Ge(111) whose top-layer Ge atoms each carry one H, etch step (*Ge)GeH2Cl + H(g) → *Ge• + GeH3Cl(g) (H• breaking the last Ge-Ge back bond), cell area 1.25 nm²; HSE06-D3(BJ)//r2SCAN+rVV10 (remark: this method missed its lab check on barriers; semilocal DFT tends to lower or remove radicals' barriers); activation energy from the adsorbed state 0.18 eV; transition state energy with respect to the separated reactants 0.17 eV; reverse activation barrier relative to the adsorbed products 1.28 eV; max_(i<j) (Ej − Ei) along the reaction path, including desorption 0.40 eV
SiO2(101) (α-cristobalite, 4.9 single silanols/nm²), reaction OH* + tBuOH → OtBu* + H2O (surface group's replacement), simulation cell of area 1.63 nm²; r2SCAN+rVV10 (remark: not checked against measurements); activation energy from the adsorbed state 1.54 eV; TS energy relative to isolated reactants 0.57 eV; activation barrier for the reverse reaction, starting from the adsorbed products 1.35 eV
β-Si3N4(0001) surface with 6.0 NH2/nm² and 6.0 NH/nm², reaction N-H* + SiMe2(OMe)2 → N-SiMe2(OMe)* + MeOH (first ligand exchange), simulation cell of area 1.50 nm²; RPBE//r2SCAN+rVV10 (remark: r2SCAN+rVV10 missed its lab check on barriers; a higher saddle may lie on the way); activation energy from the adsorbed state 1.77 eV; TS energy relative to isolated reactants 1.97 eV; activation barrier for the reverse reaction, starting from the adsorbed products 1.16 eV; effective activation barrier E_eff (maximum height of any state above any preceding state, desorption included) 1.97 eV
a-AlOF, ligand transfer F* + AlCl3 → Cl* + AlFCl2, which hands Cl to a top Al atom (originally bonded to 4 F and 2 O), cell area 1.39 nm²; ωB97M-V//r2SCAN+rVV10 (remark: r2SCAN+rVV10 missed its lab check on barriers; a higher saddle may lie on the way; one site of one small amorphous model; the saddle covers only part of the step; the saddle may be that of another motion; the starting site has a lower form); activation energy from the adsorbed state 1.19 eV; transition state energy with respect to the separated reactants -0.59 eV; reverse activation barrier relative to the adsorbed products 1.07 eV
(2×1) dimer reconstruction of silicon (100) bearing one chemisorbed hydrogen atom on each dimer atom, reaction Si-H* + SiH2(NHtBu)2 → Si-SiH2(NHtBu)* + tBuNH2 (ligand exchange on a hydrogen-ended surface), simulation cell of area 1.18 nm²; HSE06-D3(BJ)//r2SCAN+rVV10 with a ωB97M-V cluster correction (remark: not checked against measurements; a lower path may exist; crowded by its periodic images; the saddle may be that of another motion); activation energy from the adsorbed state 1.43 eV; TS energy relative to isolated reactants 0.75 eV; Ea,rev from an intermediate 0.89 eV; effective activation barrier E_eff (maximum height of any state above any preceding state, desorption included) 1.43 eV
amorphous CaMgSi2O6, reaction Ca-O + NH3 → Ca-NH2 + H-O of one molecule with one Ca-O bond, at one 2.36 Å bond picked as typical, with the attacked Ca bonded to 6 O, and the leaving O to 1 Si, 1 Mg and 1 Ca at angles of 104° and 129° to the bond; PBE0-D3(BJ) on r2SCAN+rVV10 geometries (remark: barely checked against measurements; a learned potential made the glass; other bonds change too; probably about 0.2 eV too low, to judge by coupled cluster on molecules; the search is unsure in glasses with a metal; includes the molecule's move from another atom, where it may react more easily; the attacked bond doesn't fully break); ΔE‡ relative to the molecule's lowest minimum beside the bond 2.47 eV
H-passivated InN(0001), except at the reaction site, reaction AlCl3(g) + NH2* → NH(AlCl2)* + HCl(g) (exchange with a surface group; the two bonds swap partners) at a surface In atom, three out of four top-layer atoms carry H, as does an In next to the site, 1.30 nm² simulation cell; rev-vdW-DF2//r2SCAN+rVV10 (remark: not checked against measurements; a higher saddle may lie on the way; other bonds change too; the saddle covers only a later part of the step; the saddle may be that of another motion; the surface rearranged as it relaxed); activation barrier from an intermediate 2.53 eV; ETS relative to separated reactants -0.30 eV; ΔE‡_overall, largest rise from any state to a subsequent one, desorption step included 2.70 eV
m-ZrO2(001) surface hydroxylated with 7.5 bridge-bonded OH per nm², reaction O-Hf(C5H5)(NMe2)2* + H2O → O-Hf(C5H5)(NMe2)(OH)* + HNMe2 (co-reactant's ligand exchange; following O-H* + HfCp(NMe2)3 → O-Hf(C5H5)(NMe2)2* + HNMe2; the grafted Hf is bonded to two O and one OH of the surface), surface supercell of 1.07 nm²; RPBE//r2SCAN+rVV10 (remark: r2SCAN+rVV10 missed its lab check on barriers; a higher saddle may lie on the way; the barrier may be largely the molecule's release from another site; the saddle may be that of another motion); activation barrier, largest rise from a minimum to a saddle 0.83 eV; ETS relative to separated reactants 0.62 eV; barrier of the reverse reaction, largest rise from a local minimum to a saddle point 0.55 eV
uncovered W(110) surface, etch step CH3F(g) → CH3 (on 3 W) + F (on 1 W) (CH3F breaking its C-F bond), cell area 1.13 nm²; rev-vdW-DF2//r2SCAN+rVV10 (remark: not checked against measurements; its electronic state is in doubt); activation energy from the adsorbed state 0.74 eV; transition state energy with respect to the separated reactants 0.41 eV; reverse activation barrier, Ea,rev 2.97 eV; Ea,overall (largest rise from any state to a later one) 0.74 eV
amorphous InGaZnO4, reaction In-O + H2 → In-H + H-O of one molecule with one In-O bond, at one 2.2 Å bond picked for a low transition state, with the attacked In bonded to 5 O, and the leaving O to 2 Zn and 2 In at angles of 103°, 104° and 105° to the bond; PBE0-D3(BJ) on r2SCAN+rVV10 geometries (remark: barely checked against measurements; a learned potential made the glass; other bonds change too; probably about 0.2 eV too low, to judge by coupled cluster on molecules; the search is unsure in glasses with a metal; reducing the cations instead may be far more favourable; next to no barrier is left with zero-point energy); ΔE‡ relative to the molecule's lowest minimum beside the bond 0.08 eV
GaN(0001) with three F for every four top Ga atoms, ligand transfer F* + AlCl(CH3)2 → CH3* + AlFCl(CH3), which hands CH3 to a top Ga atom (originally bonded to 3 N and 3 F), cell area 1.40 nm²; HSE06-D3(BJ)//r2SCAN+rVV10 (remark: r2SCAN+rVV10 missed its lab check on barriers; a barrierless path may exist; a bond has opened before the start, over an unknown barrier; other bonds change too; the polar slab has an unscreened field); activation energy from the adsorbed state 0.30 eV; max_(i<j) (Ej − Ei) along the reaction path, including desorption 3.72 eV
bare InAs(110), etch step (*As)(*AsH)(*F)InF2 → the surface without it + InF3(g) (InF3 leaving; once the site has reacted with 3 HF), 1.57 nm² cell; ωB97M-V//r2SCAN+rVV10 (remark: not checked against measurements; it's only for a move to another site; the saddle may be that of another motion); activation energy 0.75 eV; reverse activation barrier relative to an intermediate 0.66 eV; max_(i<j) (Ej − Ei) along the reaction path, including desorption 2.45 eV